Calculated properties

According to r2SCAN, Au$_3$Nd$_{10}$As$_8$O$_{10}$ [I4/m, tetragonal] has a formation enthalpy of -2.39 eV per atom. At the r2SCAN level, Sn$_4$Ti$_8$ON$_3$ [P$\bar{3}$m1, trigonal] shows a formation enthalpy of -1.22 eV per atom. According to r2SCAN+rVV10, AuFr$_2$Cl$_5$ [I4mm, tetragonal] has a formation enthalpy of -1.43 eV per atom. At the r2SCAN level, Zr$_5$Sc$_5$Ge$_6$ [Amm2, orthorhombic] shows a formation enthalpy of -0.88 eV per atom. According to r2SCAN, Rh$_3$Ni$_2$ [C2/m, monoclinic] has a formation enthalpy of 0.03 eV per atom. According to r2SCAN+rVV10, AcAsS$_3$ [Pna2$_1$, orthorhombic] has a formation enthalpy of -1.40 eV per atom. According to r2SCAN+rVV10, ZrMn$_2$Tl$_3$Se$_6$ [C2/m, monoclinic] has a formation enthalpy of -0.89 eV per atom. According to r2SCAN, AgPt$_3$Y$_4$ [R$\bar{3}$m, rhombohedral] has a formation enthalpy of -1.05 eV per atom.